compound  symmetry  system  theory  remark  result
F_i in amorphous InGaZnO4 with a low mass density of 5.24 g/cm³  -  at a site where it rests at charge -1 as a fluoride ion, with F bonded to Ga at 1.96 Å, In at 2.38 Å, In at 2.54 Å, Fermi level at the conduction band minimum, against ½F2  HISS  a learned potential made the glass; not checked against measurements; one site in one model  defect formation energy, q = -1 -3.71 eV
clean Si0.75Ge0.25(001)-(2×1) at the in-plane lattice constant of Si (−1.0% strain)  -  reaction SiH3CH3(g) → SiH2CH3* + H* (dissociative adsorption) at the two atoms of one dimer (bare Si and bare Si), 2.36 nm² cell  rev-vdW-DF2//r2SCAN+rVV10  r2SCAN+rVV10 missed its lab check on barriers; one random arrangement of the alloy  ΔE‡ (from the adsorbed state) 0.47 eV; transition-state energy relative to the separated reactants -0.11 eV; backward reaction barrier 1.93 eV; overall kinetic barrier (largest cumulative energy climb between any state and a later one) 0.47 eV
cubic-derived (Fm-3m) HfO2 (111) film with 5 layers of metal ions and vacuum on both sides  -  at -1.5% biaxial strain, bare, held to its symmetry  one-shot HSE06 on r2SCAN+rVV10 orbitals and geometries  not checked against measurements  total energy of the uncleaved crystal at matching strain relative to that of undeformed monoclinic bulk (space group P21/c) 254.0 meV per cation
surface reaction CH3NH_ads → CH3_ads + NH_ads on RuAl(100), Al termination  -  -  harmonic transition-state theory on RPBE//rev-vdW-DF2  -  lg(k_fwd/s⁻¹) at 200 °C -9.4; lg(k_fwd/s⁻¹) at 300 °C -5.2; lg(k_fwd/s⁻¹) at 400 °C -2.3; log10 kb (s⁻¹ per site, unit coverages) at 300 °C -6.8
amorphous Ga2O3 containing an H_i defect  -  mean over 13 sites with 2 Ga around the site  DFT-HSE06  a learned potential made the glass; probably too shallow; leaves out levels buried in the valence band  filled H KS level vs. CBM, -1 charge state -2.95 eV
octafluorocyclobutane adsorbed on amorphous SiO2 with 4.1 Si-CH3 per nm²  -  coverage 0.69 per nm², intact  r2SCAN+rVV10  one small patch, and a learned potential made the glass  surface preparation energy (distortion to the adsorption geometry) 0.01 eV; adsorbate distortion energy 0.00 eV; interaction energy between the deformed adsorbate and the deformed surface -0.41 eV; E_ads,nl (nonlocal dispersion part of the adsorption energy) -0.29 eV
adsorbed BN(C(CH3)(NCH3))(CH3) on the (0001) surface of ruthenium  -  -  RPBE//rev-vdW-DF2  the same calculation in rev-vdW-DF2 missed its lab check  ΔEf [BH3(g)/NH3(g)/CH4(g)/H2(g) reference] 3.03 eV
beta-Si3N4  P63/m  Se on the N site (SeN), on the N site with 3 Si neighbours at a mean 1.74 Å, net spin 0 μB at charge +1 and 1 μB at charge 0, in a metastable form at charge 0  DD-r2SCAN  one charge is never the lowest (negative U)  (0/+) donor level above the valence band 5.11 eV; (0/+) donor level below the conduction band 1.84 eV